monoclinic SnSi$_3$CGe$_3$ (Cm) / PBEsol / smallest first-neighbour distance of silicon 1.898 Å / maximum first-shell Si–neighbour separation r$_{max}$ 2.384 Å